* low-cristobalite SiO2(101) carrying 4.9 single silanol (≡Si–OH) sites per nm², etch step (*NH)(*O)2SiF + HF(g) + HF(g) → (*NH)(*O)SiF2 + *OH + HF(g) (HF breaking the Si-O back bond, with a second HF as the proton's relay; NH in place of one of the site's O neighbours), 1.63 nm² cell: RPBE//r²SCAN+rVV10 (remark: r2SCAN+rVV10 missed its lab check on barriers; a higher saddle may lie on the way) activation barrier (from the adsorbed state) 1.68 eV, transition-state energy (relative to the separated reactants) 0.97 eV, reverse barrier (from the adsorbed products) 0.69 eV
* otherwise clean Si0.5Ge0.5(001)-2×1, strained to the lattice of Si (−2.0%), reaction SiH2Cl* → SiH2* + Cl* (decomposition of an adsorbed fragment; the group's Cl moves to a surface Si atom that is three or more bonds from its site, and its Si atom bonds to a surface Ge atom that is two bonds from its site) at the two atoms of one dimer (Si-SiH2Cl and Si-Cl), 2.36 nm² cell: HSE06-D3(BJ)//r²SCAN+rVV10 (remark: r2SCAN+rVV10 missed its lab check on barriers; a state with two lone dangling bonds may have a lower, spin-polarized form; one random arrangement of the alloy; the reference surface relaxed to a lower form) activation barrier 0.89 eV, reverse barrier 0.98 eV
* otherwise clean Si(001)-2×1, strained by +1.5% in its plane, reaction H* + H* → H2(g) (recombinative desorption) at neighbouring atoms of two dimers in one row (Si-H and Si-H), 2.44 nm² cell: r²SCAN+rVV10 (remark: this method missed its lab check on barriers; a bare dimer is flat rather than buckled in some state; on this stretched face a flat dimer may be lower) activation barrier 2.26 eV, reverse barrier (from the adsorbed products) 0.17 eV
* a-HfO2 (6.7 OH/nm²), reaction O-H* + Ru(EtCp)2 → O-Ru(EtCp)* + EtCpH (Ru(EtCp)2 = bis(ethylcyclopentadienyl)ruthenium) at a full inhibitor layer of acetylacetone (enol) (bound by Hacac + OH* → C5H7O2* + H2O; 3.3 per nm²), less one molecule per cell,, 1.19 nm² cell: optB88-vdW//r²SCAN+rVV10 (remark: not checked against measurements; a higher saddle may lie on the way; crowded by its periodic images; from a constrained structure, not a true saddle; one patch of a glass that a learned potential made) activation barrier (from the adsorbed state) 3.09 eV
* amorphous Si3N4 with surface densities of 4.3 NH2 and 4.3 NH per nm², reaction PhCOOH → C7H5O2* + H* (by O-H scission, opening one of the surface's Si-N bonds; PhCOOH = benzoic acid), 1.16 nm² cell: ωB97M-V//r²SCAN+rVV10 (remark: r2SCAN+rVV10 missed its lab check on barriers; its edge-sharing tetrahedra may be unusually reactive; one patch of a glass that a learned potential made; the saddle covers only part of the step; the slab has a lower form) activation barrier (from the adsorbed state) 0.42 eV, transition-state energy (relative to the separated reactants) -0.72 eV
* bare (110) face of molybdenum, reaction SiMe3Cl → SiMe3* + Cl* (SiMe3Cl = chlorotrimethylsilane), 1.12 nm² cell: r²SCAN+rVV10 (remark: this method missed its lab check on barriers) activation barrier (from the adsorbed state) 0.37 eV, transition-state energy (relative to the separated reactants) -0.42 eV
* Cl-Ge(100) surface (2×1, 1 Cl on each dimer atom), etch step (*Ge)2(*GeCl)GeCl + Br2(g) → (*Ge)2GeBrCl + *GeBrCl (Br2 breaking the Ge-Ge dimer bond), 1.28 nm² cell: RPBE//r²SCAN+rVV10 (remark: r2SCAN+rVV10 missed its lab check on barriers; a lower path may exist) activation barrier (from the adsorbed state) 0.87 eV, transition-state energy (relative to the separated reactants) 1.00 eV, reverse barrier 0.49 eV, overall barrier (largest rise from any state to a later one) 1.28 eV
* bare (0001) face of ruthenium, reaction SiMe3(NHSiMe3) → C6H18NSi2* + H* (by C-H scission; SiMe3(NHSiMe3) = hexamethyldisilazane), 1.01 nm² cell: optB88-vdW//r²SCAN+rVV10 (remark: r2SCAN+rVV10 missed its lab check on barriers) activation barrier (from the adsorbed state) 0.63 eV, transition-state energy (relative to the separated reactants) -0.25 eV
* Cu2O(100) with 5.6 bridging OH/nm² (model of native copper oxide), reaction Mo(cht)(CO)3 → C10H7MoO3* + H* (by C-H scission; Mo(cht)(CO)3 = tricarbonyl(cycloheptatriene)molybdenum), 1.43 nm² cell: r²SCAN+rVV10 (remark: this method missed its lab check on barriers) activation barrier (from the adsorbed state) 1.58 eV, transition-state energy (relative to the separated reactants) 0.61 eV